Computed values

According to HISS, a sheet of ZrWMoS6 has a computed gap between filled and empty levels of 0.943 eV.

At the DFT (PBEsol) level, a substitutional indium impurity at the mercury site (In_Hg) (site 1 of 2) in orthorhombic ordered Cd0.25Hg0.75Te in Amm2 (site fraction 1/12) shows a computed gap between filled and empty levels of 0.000 eV.

According to hybrid DFT (HSE06), triclinic Ru4Al7Sb in P1 (intermediate pair) has a computed gap between filled and empty levels of 0.000 eV.

At the DFT (PBEsol) level, trigonal PbPoMnO6 in P312 shows a computed gap between filled and empty levels of 0.000 eV.

According to rVV10, triclinic Ge4Sb4S5Te5 in P1 has a computed gap between filled and empty levels of 0.018 eV.

At the hybrid DFT (HSE06) level, a substitutional arsenic impurity at the selenium site (As_Se) in tetragonal MgPb2S2Se in I4/mmm (site fraction 1/5) shows a computed gap between filled and empty levels of 0.000 eV.

At the sX-LDA level, a substitutional nickel impurity at the lithium site (Ni_Li) in alpha-Li2O (site fraction 1/32) shows a computed gap between filled and empty levels of 2.516 eV, a net spin moment of the cell of 1 μB and a largest spin moment on one atom of 1.032 μB.

At the hybrid DFT (HSE06) level, a substitutional tin impurity at the gallium site (Sn_Ga) (site 2 of 3) in trigonal Ga3Al3As2Sb4 in P3m1 (site fraction 1/12) shows a computed gap between filled and empty levels of 0.000 eV.